{"compound": "reaction AlH(CH3)2* → Al(CH3)2* + H* on Al-terminated θ-CuAl2(001) precovered with 2.2 Me-amd per nm²", "system": "1.83 nm² cell, Me-amd: N,N'-dimethylacetamidinate", "method": "r²SCAN+rVV10//rev-vdW-DF2", "remark": "this method puts whole depositions too far uphill; the layer has a lower arrangement that the search missed", "reaction energy (each species adsorbed separately) [eV]": 0.61}
{"compound": "CH₄* → CH₃* + H* on Ir(100)", "method": "optB88-vdW//rev-vdW-DF2", "remark": "not checked against measurements", "reaction energy (each species adsorbed separately) [eV]": -0.26}
{"compound": "reaction Hf(CH3)(NH2)Cp2* → Hf(CH3)Cp2* + NH2* on Hf/N-terminated HfN(100)", "method": "rev-vdW-DF2", "remark": "this method puts whole depositions too far uphill", "reaction energy (each species adsorbed separately) [eV]": 0.39}
{"compound": "the reaction Ru(OH)* + H* → Ru* + H2O* on Al/Ru-terminated RuAl(110)", "method": "rev-vdW-DF2", "remark": "this method puts whole depositions too far uphill", "reaction energy (each species adsorbed separately) [eV]": 0.97}
{"compound": "the reaction CH3CH(CH2)NCHCNC(CH3)CH3* → CH3CH(CH)NCHCNC(CH3)CH3* + H* on Co/Si-terminated CoSi2(110)", "method": "optB88-vdW//rev-vdW-DF2", "remark": "not checked against measurements", "reaction energy (each species adsorbed separately) [eV]": 0.17}
{"compound": "Si(100)-2×1 slab with one OH on every dimer atom on one side of the row and one H on every dimer atom on the other", "system": "reaction O-H* + O-SiH(NMe2)2* → (O)2SiH(NMe2)* + HNMe2 (later ligand exchange; following O-H* + SiH(NMe2)3 → O-SiH(NMe2)2* + HNMe2; the grafted Si is bonded to one O of the surface), 1.18 nm² cell", "method": "RPBE//r²SCAN+rVV10", "remark": "not checked against measurements; may be largely strain", "reaction energy (to the separated products) [eV]": -0.34, "reaction energy (to the adsorbed products, before desorption) [eV]": -0.04, "desorption energy of the gaseous product [eV]": -0.30}
{"compound": "the reaction Si3H8* → SiH3SiH2* + SiH3* on Si/Ti-terminated Ti5Si3(0001)", "method": "RPBE//rev-vdW-DF2", "remark": "not checked against measurements; the program warned about an electronic state", "reaction energy (each species adsorbed separately) [eV]": -1.73}
{"compound": "the reaction CH2CHCH2* → CH2CHCH* + H* on Al-terminated Ni2Al3(10-11)", "method": "RPBE//rev-vdW-DF2", "remark": "not checked against measurements", "reaction energy (each species adsorbed separately) [eV]": 0.14}
{"compound": "CH₃OH* → CH₂OH* + H* on Rh(111) with 2.5 Me-amd per nm²", "system": "1.57 nm² cell, Me-amd: N,N'-dimethylacetamidinate", "method": "optB88-vdW//rev-vdW-DF2", "remark": "not checked against measurements", "reaction energy (each species adsorbed separately) [eV]": 0.10}
{"compound": "the reaction SiF2CH3* → CH3* + SiF2* on Si/Ti-terminated C54-TiSi2(131) (axes a < b < c)", "method": "RPBE//rev-vdW-DF2", "remark": "not checked against measurements", "reaction energy (each species adsorbed separately) [eV]": 0.28}
{"compound": "bare zinc-blende ZnS(110)", "system": "etch step *SH + *SH → *S + H2S(g) (H2S forming from SH and a neighbouring SH; once the site has reacted with 2 HBr), 1.22 nm² cell", "method": "ωB97M-V//r²SCAN+rVV10", "remark": "not checked against measurements; other bonds change too; the initial surface may have a lower form", "reaction energy (to the separated products, at the best site found) [eV]": 0.60}
{"compound": "elementary step cyclo[C(CH₃)(NCH₃)N(CH₃)SiH]* → cyclo[C(CH₃)(NCH₃)N(CH₃)Si]* + H* on the Ni(111) surface", "method": "optB88-vdW//rev-vdW-DF2", "remark": "not checked against measurements; a bond is so stretched that an adsorbate may be little more than its pieces", "reaction energy (each species adsorbed separately) [eV]": -0.60}
{"compound": "the reaction CH3NH* → CH3N* + H* on Al-terminated NiAl(100)", "method": "RPBE//rev-vdW-DF2", "remark": "not checked against measurements", "reaction energy (each species adsorbed separately) [eV]": 0.34}
{"compound": "reaction SiH3CH3* → CH3* + SiH3* on Si-terminated PtSi(011) (axes b < a < c) precovered with 3.8 CH2CHCH2 per nm²", "system": "1.58 nm² cell", "method": "r²SCAN+rVV10//rev-vdW-DF2", "remark": "not checked against measurements", "reaction energy (each species adsorbed separately) [eV]": -0.51}
{"compound": "elementary step cyclo[CH₂CH₂CH₂CH₂CH₂]* → cyclo[CH₂CH₂CH₂CH₂CH]* + H* on the Pt(111) surface", "method": "RPBE//rev-vdW-DF2", "remark": "not checked against measurements", "reaction energy (each species adsorbed separately) [eV]": 0.21}
{"compound": "amorphous Al₂SiO₅ network", "system": "reaction Al-O + HCl → Al-Cl + H-O of one molecule with one Al-O bond, at one 1.75 Å bond picked as typical, with the attacked Al bonded to 4 O, and the leaving O to 1 Si and 2 Al at angles of 116° and 150° to the bond", "method": "r²SCAN+rVV10", "remark": "this method missed its lab check on reaction energies; a learned potential made the glass; other bonds change too; the search is unsure in glasses with a metal; the attacked bond doesn't fully break", "reaction energy (from the free gas and the empty glass, negative if favourable) [eV]": 2.32}
{"compound": "methyl-terminated OSG (SiCOH) with Me/Si ≈ 0.33 (Si₃₀C₁₀O₅₅H₃₀ cell)", "system": "reaction Si-CH3 + H2S → Si-SH + CH4 of one molecule with one Si-CH3 bond, at one 1.84 Å bond picked for a low product, with the attacked Si bonded to 3 O and 1 C, and the leaving C to 3 H and 1 Si at angles of 110°, 111° and 112° to the bond", "method": "r²SCAN on r²SCAN+rVV10 geometries", "remark": "the same calculation in r2SCAN+rVV10 missed its lab check on reaction energies; the glass is a bond-switching model", "reaction energy (from the free gas and the empty glass, with the by-product removed to the gas, negative if favourable) [eV]": -0.64}
{"compound": "the reaction SiCl4* → SiCl3* + Cl* on Ni-terminated δ-Ni2Si(100) (axes b < a < c) precovered with 13.4 Si per nm²", "system": "1.05 nm² cell", "method": "rev-vdW-DF2", "remark": "not checked against measurements; the surface itself rearranges", "reaction energy (each species adsorbed separately) [eV]": -1.53}
{"compound": "reaction Zr(MeCp)2* → Zr(cyclo[C(CH2)CHCHCHCH])(MeCp)* + H* on Si-terminated ZrSi2(021) (axes c < a < b)", "method": "rev-vdW-DF2", "remark": "this method puts whole depositions too far uphill", "reaction energy (each species adsorbed separately) [eV]": -0.32}
{"compound": "a-Ta₂O₅ with 4.7 OH/nm²", "system": "reaction O-H* + O-AlMe(OiPr)* → (O)2Al(OiPr)* + CH4 (later ligand exchange; following O-H* + AlMe2(OiPr) → O-AlMe(OiPr)* + CH4; the grafted Al is bonded to one O and one OH of the surface), 1.27 nm² cell", "method": "r²SCAN+rVV10", "remark": "not checked against measurements; may be largely strain; one patch of a glass that a learned potential made", "reaction energy (to the separated products) [eV]": -0.35, "reaction energy (to the adsorbed products, before desorption) [eV]": -0.53, "desorption energy of the gaseous product [eV]": 0.19}
{"compound": "H/Ge(001)-(2×1), H-covered everywhere but the reaction site", "system": "reaction SnH2* → Sn* + H2(g) (elimination from an adsorbed fragment; the group's H leaves with one of its own H atoms) bridging neighbouring atoms of two dimers in one row (Ge and Ge), 2.56 nm² cell", "method": "RPBE//r²SCAN+rVV10", "remark": "not checked against measurements", "reaction energy (to the separated products) [eV]": -0.19, "reaction energy (to the adsorbed products, before desorption) [eV]": 0.21}
{"compound": "the reaction Ni(EtCp)2* → Ni(cyclo[C(CHCH3)CHCHCHCH])(EtCp)* + H* on Ni/Si-terminated NiSi(010) (axes b < a < c)", "method": "optB88-vdW//rev-vdW-DF2", "remark": "this method puts whole depositions too far uphill; an adsorbate's ring lies on the surface, and has nearly left its metal", "reaction energy (each species adsorbed separately) [eV]": -1.28}
{"compound": "splitting of chemisorbed MoOBr₄ into adsorbed MoOBr₃ and a bromine adatom on Si-terminated Mo₅Si₃(110)", "method": "r²SCAN+rVV10//rev-vdW-DF2", "remark": "this method puts whole depositions too far uphill", "reaction energy (each species adsorbed separately) [eV]": -1.28}
{"compound": "N₂H₄* → NH₂NH* + H* on Mo(110) precovered with 4.5 N(CH₃)₂/nm²", "system": "1.12 nm² cell", "method": "optB88-vdW//rev-vdW-DF2", "remark": "not checked against measurements; the layer rearranges into a higher form than its reference, and a lower one may exist", "reaction energy (each species adsorbed separately) [eV]": -1.27}